a mean-field microkinetic model on RPBE//rev-vdW-DF2 (worse than guessing on published processes) predicts that ABC-type thermal ALD of Al₃Ta (A = Ta(CH₃)₃Cl₂, B = Al(N(CH₃)₂)3, C = H₂) on Al₃Ta(110) with Al termination (doses: 10 Pa for 2 s then 100 Pa for 10 s then 100 Pa for 10 s, with 5 s purges) (remark: this model missed its lab check; growth from the precursor alone may be false; the model has no sink for the precursor's carbon, so any that stays limits growth; saturation is unsure, as dense layers rebuild the surface; no growth of Al3Ta, with solid AlN favoured; that may be false, as this functional puts deposition too far uphill) has a net GPC (Al, 100 °C) of 0.00 atoms/nm² and a net GPC (Ta, 100 °C) of 0.00 atoms/nm². a mean-field microkinetic model on optB88-vdW//rev-vdW-DF2 (worse than guessing on published processes) predicts that thermal ALD of CuAl2 on Al-terminated θ-CuAl2(001) from [CuCl]3, then AlCl3, then H2 (doses: 10 Pa for 2 s then 100 Pa for 10 s then 100 Pa for 10 s, with 5 s purges) (remark: this model missed its lab check; growth from the precursor alone may be false; saturation is unsure, as dense layers rebuild the surface; self-limited growth, off the film's composition) has a net GPC (Al, 400 °C) of 0.00 atoms/nm² and a net GPC (Cu, 400 °C) of 1.0 atoms/nm². a mean-field microkinetic model on r²SCAN+rVV10//rev-vdW-DF2 (worse than guessing on published processes) predicts that thermal ALD of TiAl on Al-terminated γ-TiAl(110) from Ti(N(CH3)2)3Cp, then Al(C2H5)3 (doses: 10 Pa for 2 s then 100 Pa for 10 s, with 5 s purges) (remark: this model missed its lab check; the model has no sink for the precursor's carbon, so any that stays limits growth; the slab's lower magnetic state isn't used; no growth of TiAl, with solid TiC favoured; that may be false, as this functional puts deposition too far uphill; not yet steady) has a net GPC (Al, 200 °C) of 0.038 atoms/nm², a net GPC (Ti, 200 °C) of 0.00 atoms/nm², a net GPC (Al, 400 °C) of 0.00 atoms/nm² and a net GPC (Ti, 400 °C) of 0.00 atoms/nm². a mean-field microkinetic model on rev-vdW-DF2 (worse than guessing on published processes) predicts that three-step thermal ALD of CoAl with Co(CH₂CHCH₂)(CO)₃, Al(CH₃)₃ and H₂ pulses, in that order, on CoAl(110) with mixed Al–Co termination (doses: 10 Pa for 2 s then 100 Pa for 10 s then 100 Pa for 10 s, with 5 s purges) (remark: this model missed its lab check; growth from the precursor alone may be false; the model has no sink for the precursor's carbon, so any that stays limits growth; unlimited, CVD-like growth from an endless supply of gas, off the film's composition, with solid C favoured; the co-reactant alone keeps depositing its own metal) has a net GPC (Al, 300 °C) of 10 atoms/nm² and a net GPC (Co, 300 °C) of 2.3 atoms/nm². a mean-field microkinetic model on r²SCAN+rVV10//rev-vdW-DF2 (worse than guessing on published processes) predicts that three-step thermal ALD of NiAl with Ni(CO)₄, Al(CH₃)₂Cl and H₂ pulses, in that order, on NiAl(110) with mixed Al–Ni termination (doses: 10 Pa for 2 s then 100 Pa for 10 s then 100 Pa for 10 s, with 5 s purges) (remark: this model missed its lab check; growth from the precursor alone may be false; the model has no sink for the precursor's carbon, so any that stays limits growth; self-limited growth, off the film's composition, with solid C favoured; growth that counts as self-limited may still rise with the dose) has a net GPC (Al, 100 °C) of 0.00 atoms/nm² and a net GPC (Ni, 100 °C) of 2.1 atoms/nm². a mean-field microkinetic model on r²SCAN+rVV10//rev-vdW-DF2 (worse than guessing on published processes) gives thermal ALD of Al3Ti on Al-terminated Al3Ti(110) from TiCl4, then Al(CH3CH(CH2)CH3)3 (doses: 10 Pa for 2 s then 100 Pa for 10 s, with 5 s purges) (remark: this model missed its lab check; the cycles deposit an excess of the co-reactant's metal; the amount may depend on the film's assumed reach; the co-reactant alone keeps depositing its own metal) a net GPC (Al, 400 °C) of 27000 atoms/nm² and a net GPC (Ti, 400 °C) of 0.00 atoms/nm². a mean-field microkinetic model on rev-vdW-DF2 (worse than guessing on published processes) gives thermal ALD of IrAl on Al/Ir-terminated IrAl(110) from Ir(C2H4)2Cp, then AlH(CH3)2 (doses: 10 Pa for 2 s then 100 Pa for 10 s, with 5 s purges) (remark: this model missed its lab check; the model has no sink for the precursor's carbon, so any that stays limits growth; no growth of IrAl, with solid C favoured; that may be false, as this functional puts deposition too far uphill) a net GPC (Al, 200 °C) of 0.00 atoms/nm² and a net GPC (Ir, 200 °C) of 0.00 atoms/nm². a mean-field microkinetic model on rev-vdW-DF2 (worse than guessing on published processes) gives thermal ALD of RuAl on Al-terminated RuAl(100) from Ru(Me-amd)2(CO)2, then AlH(CH3)2 (doses: 10 Pa for 2 s then 100 Pa for 10 s, with 5 s purges, Me-amd: N,N'-dimethylacetamidinate) (remark: this model missed its lab check; depends on steps whose barriers are unknown; growth from the precursor alone may be false; the precursor already loosens a ligand as it lands; the model has no sink for the precursor's carbon, so any that stays limits growth; some by-products' volatility is assumed; no growth of RuAl, with solid C favoured; that may be false, as this functional puts deposition too far uphill) a net GPC (Al, 100 °C) of 0.00 atoms/nm² and a net GPC (Ru, 100 °C) of 0.00 atoms/nm².